First-principles data

formula  space group  method  remark  result
intermetallic SrCo2Al9  P6/mmm, hexagonal  HSE  -  formation enthalpy -0.37 eV/atom
HfNH  F-43m, cubic  PET-OMAD-S (machine-learned potential)  -  volume 9.9 Å3/atom
rubidium potassium gold arsenide (RbKAuAs)  P21/m, monoclinic  GGA-PBEsol  without LO-TO splitting  highest Γ-point phonon frequency 212 1/cm
PbGe5SiC  Pmm2, orthorhombic  GGA-PBEsol  -  K0 71 GPa
intermetallic TaCoPtZn  I-4m2, tetragonal  HSE  -  elastic stiffness constant C33 384.9 GPa; elastic stiffness constant C44 117.9 GPa; polycrystalline Poisson's ratio ν (Hill average) 0.314
intermetallic MgZrGa2  P4/mmm, tetragonal  MACE-MPA-0 (machine-learned potential)  without LO-TO splitting  highest Γ-point phonon frequency 268 1/cm
intermetallic V5Ru  Cmmm, orthorhombic  optB88-vdW  doubtful: it includes the strain energy of another functional's geometry  formation enthalpy -0.23 eV/atom
intermetallic CsLi2Bi  Pmmn, orthorhombic  r²SCAN  -  theoretical density 4.372 g/cm3; average nearest-neighbor distance 3.076 Å; a 4.917 Å; b lattice parameter 7.658 Å; length of lattice vector c 7.177 Å; average distance from Bi to its 6 nearest neighbors 2.878 Å